Calculations on substitutional Rb on the Ba site in ordered Ba0.5Ca0.5O (Pnma, No. 62) (1 in 8) with BLYP (remark: doubtful: the moment doesn't fit the electron count, so bands are partly filled on this k-mesh) yield a net spin magnetic moment per cell of 0.778 Bohr magnetons and a largest atomic spin magnetic moment of 0.180 Bohr magnetons. Calculations on a neutral vacancy on the Ag sublattice (site 2 of 2) in CrAu12Ag3 (P4/mmm, No. 123) (32-atom cell, from the pure elements) with BEEF-vdW (remark: doubtful: it includes the strain energy of another functional's geometry) yield a defect formation enthalpy ΔHf of 0.03 eV. With PET-OMat-S (machine-learned potential), we obtain for Ti5VSn2O2 (Amm2) (remark: doubtful: it relaxed to a cell whose proportions differ from the given one's by over 8%) a K0 of 123 GPa. With DFT (PBEsol), we obtain for MgSnO3 (R3c, No. 161) a calculated energy band gap of 2.40 eV. In experiments on MgSnO3 (phase not stated), the optical gap is 3.38 eV (film, direct allowed, spray-deposited from 1:1 Mg:Sn solution, annealed at 500 C, Tauc plot). Calculations on neutral Pb on the Ga site (site 1 of 2) in Ga2PbBr6 (R3, No. 146) (36-atom cell) with DFT-LDA yield a net spin magnetic moment per cell of 1 Bohr magnetons and a largest atomic spin magnetic moment of 0.442 Bohr magnetons. Calculations on substitutional Ga on the Ge site (site 3 of 3) in ordered Sn0.125Ge0.75Si0.125 (I-4, No. 82) (1 in 24) with rev-vdW-DF2 yield a calculated highest occupied to lowest unoccupied eigenvalue gap of 0.000 eV. With HSE06 hybrid DFT, we obtain for a (11-20)-oriented Sc4InGeC2 surface (P-6m2, No. 187) (8.2 Å film) a work function of 2.91 eV. With SevenNet-l3i5 (machine-learned potential), we obtain for Ba4Ag4ZnCoO4Se4 (Cmmm, No. 65) a maximum phonon frequency at Γ (simulation cell) of 419.2 cm⁻¹.